DFT results

F atom loss from gaseous IF₇ to form IF₆; CCSD(T)//ωB97X-D3(BJ) (remark: not checked against measurements); bond dissociation energy at 0 K: 1.94 eV
the gas-phase dissociation GeH3(OH) → GeH3 + OH; ωB97M-V//ωB97X-D3(BJ) (remark: not checked against measurements); bond dissociation energy at 0 K: 4.20 eV
F atom loss from gaseous MoF₄(NH₂) to form MoF₃(NH₂); r2SCAN-D4//ωB97X-D3(BJ) (remark: not checked against measurements); bond dissociation energy at 0 K: 4.91 eV
gas-phase dissociation TaO(OMe)2 → Ta(OMe)2 + O; r2SCAN-D4//ωB97X-D3(BJ) (remark: not checked against measurements; a ground state's spin is unsure); bond dissociation energy at 0 K: 7.94 eV